1T-TiS2 (P-3m1), Ir substituting for Ti, 1 in 9 by rVV10 → N(E) within ~0.4 eV of EF 0.285 states/eV per atom
BeCN2 (I-4m2), (100) surface, 5.9 Å film by r2SCAN+rVV10 → valence band maximum below the vacuum level 6.25 eV
WNbTa₄P₆ (Imm2, orthorhombic), neutral Nb on the Ta site (site 2 of 4), vs. pure elements, 36 atoms/cell by rev-vdW-DF2 (remark: doubtful: it includes the strain energy of another functional's geometry) → formation energy E_f -0.14 eV
Ta5WCN5 (Pm), F substituting for N (site 1 of 5), 1 in 10 by DFT-r2SCAN → N(E) within ~0.4 eV of EF 0.273 states/eV per atom
KScS2 (R-3m), (11-20) surface, 5.7 Å film by DFT-HSE06 → electron affinity (EA) 2.31 eV
Zn₆Ir₃Mg₂, (100) surface slab, ca. 9 Å thick, in the ordered crystal's own setting by DFT (LDA) → work function 3.55 eV
Ga₄NiRh₃Ca₂ (P4̄m2, tetragonal), neutral Ga on the Rh site (4-fold site), 30-atom supercell by DFT-HSE06 → N(E) within ~0.4 eV of EF 0.366 states/eV per atom
CoLi₂NaF₆ (R3, rhombohedral) by BEEF-vdW → highest spin magnetic moment among all atomic sites 3.105 Bohr magnetons
ilmenite-type ZnSiO3 (R-3), Ta substituting for Zn, 1 in 8 by PBEsol+SOC → total spin moment ms of the cell 2.904 Bohr magnetons, highest spin magnetic moment among all atomic sites 1.579 Bohr magnetons, magnitude of the largest atomic orbital magnetic moment 0.178 Bohr magnetons
Ta2NbSiC4 (P3m1), (11-20) surface, 8.2 Å film by DFT-r2SCAN → E_surf 2.01 J/m2
(010)-oriented δ-Mn₂GeO₄ surface, 4.6 Å thin film by DFT-r2SCAN (remark: not the ground state) → valence band maximum below the vacuum level 3.90 eV
MoSi₂C₃ (P6₃mc, hexagonal), N replacing C (next to 3 Mo and 1 Si), 1/24 substitution by DFT-r2SCAN → substitution energy -1.37 eV
(100)-oriented Ta₂TiSi₂ surface (P4/mbm, tetragonal), 9.9 Å thin film by DFT-r2SCAN → E_surf 3.01 J/m2
Tl₂BeGeTe₄ (I4̄2m, tetragonal) by DFT-PBEsol → incompressibility 30 GPa
(010)-oriented Nb₂LaO₆ surface (C2/m, monoclinic), 8.1 Å thin film by DFT-HSE06 → calculated minimum direct band gap 1.472 eV
Zr4Cu6AlGa (Fmm2) by PET-OMat-S (machine-learned potential) → ΔEf -0.27 eV/atom
TiLiP₂O₇ (P2₁, monoclinic), neutral O vacancy (site 6 of 7), vs. pure elements, 44 atoms/cell by DFT-HSE06 → formation energy E_f 4.52 eV
Mg₃Y₂SiGe (P1̄, triclinic) by r2SCAN+D3(BJ)-ATM (remark: doubtful: it includes the strain energy of another functional's geometry) → enthalpy of mixing ΔH_mix from the C2/m end members Y₂Mg₃Si₂ and Y₂Mg₃Ge₂ 2.578 meV atom⁻¹
In₃Mg₂ (R3̄m, rhombohedral), neutral In vacancy (next to 6 In and 6 Mg), 35-atom supercell by DFT-r2SCAN → average outward displacement of the defect's nearest neighbors -0.053 angstrom, maximum host-atom displacement 0.086 angstrom
GaIn₂S₄ (P2₁/m, monoclinic) by DFT (LDA) (remark: doubtful: it includes the strain energy of another functional's geometry) → ΔEf -0.68 eV/atom
SnIn₃Pd₁₂ (P4/mmm, tetragonal), neutral Pd vacancy (site 5 of 5), vs. pure elements, 32 atoms/cell by PET-OMAD-S (machine-learned potential) → formation energy E_f 1.24 eV
ordered CuS₀.₅Te₀.₅ (P4mm, tetragonal) by DFT (LDA) → N(E) within ~0.4 eV of EF 0.599 states/eV per atom
Cd2Zn2Hg2S3Se3 (Cm) by Stillinger-Weber (force field) → incompressibility 63 GPa
(010)-oriented VMgO₃ surface (Cmcm, orthorhombic), 15.2 Å thin film by r2SCAN+rVV10 → E_surf 0.98 J/m2
Ag₂Au₅Pd₂ (C2/m, monoclinic) by DFT-r2SCAN → N(E) within ~0.4 eV of EF 0.299 states/eV per atom
NiFe₂Te₂, vanadium replacing Fe in a sheet, 1/8 substitution by DFT (LDA) → work function 4.28 eV
ZrCdTlF₇ (Cmcm, orthorhombic), neutral F vacancy (site 4 of 4), 40-atom supercell by DFT-HSE06 (remark: doubtful: a label or description may not fit the structure that was computed) → calculated widest DOS gap near the Fermi level EF 3.704 eV, calculated energy of the lowest unoccupied state relative to the highest occupied state 1.470 eV, highest spin magnetic moment among all atomic sites 0.148 Bohr magnetons
(110)-oriented Al₃AuY₄ surface (P4/mmm, tetragonal), 5.0 Å thin film by DFT-PBEsol (remark: doubtful) → N(E) within ~0.2 eV of EF 0.848 states/eV per atom
Sn₃Rh₉Y₃Si₂ (P6̄2m, hexagonal), neutral Sn on the Si site, vs. pure elements, 34 atoms/cell by r2SCAN+D3(BJ) → formation energy E_f 1.86 eV
(100)-oriented PdV₄ surface (Fmmm, orthorhombic), 7.7 Å thin film by DFT-r2SCAN → work function 3.88 eV
CdPd₅P (P4/mmm, tetragonal), neutral Pd on the Cd site, vs. pure elements, 28 atoms/cell by DFT-PBEsol → formation energy E_f 1.26 eV
AgGaO2 (Pna21), (010) surface, 3.5 Å film by r2SCAN+rVV10+SOC → valence band maximum below the vacuum level 6.23 eV